Si-site Mg at the coincidence heterointerface of CoSi2(111) (Si termination) with TaN(0001) (WC prototype, N termination), Γ = 1/0.86 atoms/nm², 7:12 interface supercell, twisted by 10.9°, TaN lattice strained -2.2% and -2.2% by PBEsol (remark: the same calculation in r2SCAN missed its lab check; an idealized interface, with no sites tried inside the TaN; a lower structure may exist; the clean interface may be only metastable; the conductor would break within itself first; the fracture surfaces are metastable) -> change in ideal work of separation per segregant atom, Rice-Wang thermodynamic model, segregant on the CoSi2 fracture surface (negative if embrittling) 0.10 eV
interstitial B at the metastable form of the coincidence interface of Si-terminated NiSi2(111) with N-terminated TiN(111), Γ = 1/0.88 atoms/nm², 7:12 interface supercell, twisted by 10.9°, TiN lattice strained -2.8% and -2.8% by r2SCAN (remark: this method missed its lab check; an idealized interface, with no sites tried inside the TiN; the clean interface may be only metastable; the conductor would break within itself first; the fracture surfaces are metastable) -> change in ideal work of separation per segregant atom, Rice-Wang thermodynamic model, segregant on the TiN fracture surface (negative if embrittling) -2.58 eV, ΔW_sep (solute on the TiN fracture surface) -0.47 J/m^2
Ni substitution for Al at the (112)[1-10] symmetric tilt GB in CuAl2 (θ phase), one impurity atom per 0.83 nm² by PBEsol (remark: not checked against measurements; the fracture surfaces are metastable) -> effect of solute on work of separation, per solute atom, Rice-Wang (positive = cohesion-enhancing, negative = embrittling), without solute rearrangement to other surface sites 0.38 eV
silver segregated at the Cu(111)∥Mo(110) coincidence interface, areal solute density 1/1.11 nm⁻², commensurate 10:8 surface cells, θ = 5.3°, ε(Mo) = 0.3%, -1.7% by r2SCAN (remark: this method missed its lab check; an idealized interface, with no sites tried inside the Mo; the conductor would break within itself first) -> Rice-Wang embrittlement energy per solute atom, signed negative for embrittlers and positive for cohesion enhancers, solute ending up on the Mo fracture surface -0.43 eV, work of separation with solute minus that without, per area (solute on the Mo side of the fracture) -0.06 J/m^2
C substituting for Si at the coincidence interface of tetragonal MoSi2(110) with two sheets of graphene, one solute atom per 0.71 nm², matched at 4:13 surface cells, rotated by 13.9°, graphene strained by 2.1% and 1.8% by r2SCAN+rVV10 (remark: the same calculation in r2SCAN missed its lab check; an idealized interface, with no sites tried inside the graphene) -> change in ideal work of separation per segregant atom, Rice-Wang thermodynamic model, segregant on the MoSi2 fracture surface (negative if embrittling) 0.05 eV, ΔW_sep (solute on the MoSi2 fracture surface) 0.01 J/m^2
W at the Cu(111)/TaN(0001) coincidence interface with N-terminated WC-type TaN, Γ = 1/0.66 atoms/nm², 4:3 interface supercell, twisted by 30°, TaN lattice strained -0.6% and -0.6% by RPBE (remark: the same calculation in r2SCAN missed its lab check; an idealized interface, with no sites tried inside the TaN; the two sides sheared, so it depends on the coverage; the fracture surfaces are metastable) -> change in ideal work of separation per segregant atom, Rice-Wang thermodynamic model, segregant on the TaN fracture surface (negative if embrittling) 0.22 eV
Si in place of Hf at the (110) twin boundary in m-HfO2, q = 0, boundary area per solute 1.15 nm² by HSE06 (remark: not checked against measurements; the cut leaves faces that lie above the crystal's plain ones) -> ΔW_sep per solute atom (Rice-Wang), solute at the most stable site of either fracture surface, negative for embrittlement -0.96 eV
H at the coincidence interface of Rh(111) with O-terminated α-quartz SiO2(0001), one solute atom per 0.81 nm², matched at 13:4 surface cells, rotated by 13.9°, SiO2 strained by -1.5% and -1.5% by r2SCAN (remark: this method missed its lab check; an idealized interface, with no sites tried inside the SiO2; the host has moments that may be an artifact; the fracture surfaces are metastable; the bare oxygen-rich face may have a lower form) -> Rice-Wang embrittlement energy per solute atom, signed negative for embrittlers and positive for cohesion enhancers, solute ending up on the Rh fracture surface -0.81 eV, work of separation with solute minus that without, per area (solute on the Rh side of the fracture) -0.16 J/m^2